Simulation summary

When the reaction EtOH → C2H5O* + H* (by C-H scission; EtOH = ethanol) on bare (0001) face of cobalt (0.84 nm² cell, gas at 10 Pa) is calculated with transition-state theory on optB88-vdW//r2SCAN+rVV10 (remark: r2SCAN+rVV10 missed its lab check on sticking probabilities), the log10 of the rate constant from the adsorbed state in s⁻¹ at 250 °C is 4.2.
We ran DFT-r2SCAN on an O atom (bonded to 1 In, 1 Ga and 1 Zn; 3.31 Å from the defect) at an O vacancy holding one H (charge +1; as H on metal; the missing O was bonded to 1 In, 1 Ga and 1 Zn; nearest metals Zn at 1.8 Å, In at 2.0 Å, Ga at 2.8 Å, Zn at 3.0 Å and Zn at 3.3 Å) in low-density amorphous InGaZnO₄ (5.24 g/cm³) (remark: such values missed their lab check; a learned potential made the glass; the structure isn't a minimum in HSE06) and found that its C_Q(¹⁷O) is -3.97 MHz and its electric field gradient asymmetry parameter is 0.50.
When the gas-phase reaction Zr(MeCp)(NMe2)3 → Zr(MeCp)H(NMe2)2 + MeN=CH2 is calculated with ωB97M(2)//PBE0-D3(BJ) (remark: not checked against measurements), the ΔH_298K for the reaction is 179.0 kJ mol⁻¹.
When tetragonal (P42/nmc) ZrO2 with La on 6.25% of the cation sites and compensating vacancies on 1.56% of the O sites, with the dopants filling adjacent cation planes in turn, normal to the polar phase's c axis (stress-free, Zr30La2O63 cell) is calculated with r2SCAN+rVV10 (remark: not checked against measurements), the K_VRH is 187 GPa and the shear modulus G (VRH) is 74 GPa.
When the gas-phase TS for protolytic formation of Ni(CH₂CHCH₂)Cl from Ni(CH₂CHCH₂)₂ and HCl with release of CH₃CHCH₂ (singlet path) is calculated with ωB97X-D3(BJ), the breaking Ni–C bond length is 1.97 Å, the Ni–C Mayer BO (bond being broken) is 1.60, the breaking H–Cl bond length is 1.57 Å, the H–Cl Mayer BO (bond being broken) is 0.47, the r_Ni–Cl (forming bond) is 2.51 Å and the Ni–Cl Mayer bond order (forming bond) is 0.37.
We ran r2SCAN + T-matrix and Boltzmann transport on the Siᵢ defect in diamond-cubic Ge [Fd-3m] (charge +2, no free-carrier scattering) (remark: this method missed its lab check on dopants that give free carriers) and found that its defect concentration for a 10% reduction in lattice thermal conductivity at 300 K is 1.5e+19 per cm³ and its defect concentration for a 50% reduction in lattice thermal conductivity at 300 K is 3.7e+20 per cm³.
We ran LAK + Boltzmann transport with a constant mean free path on orthorhombic SrIr₂B₂ [Fddd] (r2SCAN structure, axes a < b < c) (remark: not checked against measurements) and found that its transverse orbital magnetoresistance Δρ/ρ at Bλ = 100 T nm (averaged over three axes) is 1.8 %, its transverse orbital magnetoresistance Δρ/ρ at Bλ = 1000 T nm (averaged over three axes) is 57 %, its ordinary (orbital) longitudinal magnetoresistance averaged over three axes at a field–mean-free-path product of 100 T nm is 0.79 % and its ordinary (orbital) longitudinal magnetoresistance averaged over three axes at a field–mean-free-path product of 1000 T nm is 13 %.
We ran r2SCAN with spin–orbit coupling on half-Heusler MgCuSn (remark: not checked against measurements) and found that its (ħω_p)² is 48.5 eV².